With HSE06-D3//r2SCAN+rVV10, we obtain for OH adsorbed on bare monoclinic WO3(001) (coverage 0.92 per nm², intact) (remark: not checked against measurements) an Ead (negative values indicate attraction to the surface) of -0.66 eV. With r2SCAN on HSE06 geometries, we obtain for Be at a substitutional site in diamond cubic Si [Fd-3m] (charge -1, spin 1/2, about Cs symmetry, nucleus: Si with 1 Be at 2.33 Å and 3 Si at 2.35 to 2.36 Å, with the most spin) (remark: probably depends on the cell's size; the isotropic part lacks core polarization) a ²⁹Si isotropic hf coupling (Axx + Ayy + Azz)/3 of -84.1 MHz and a ²⁹Si dipolar hyperfine coupling T (A∥ = a_iso + 2T) of -21.0 MHz.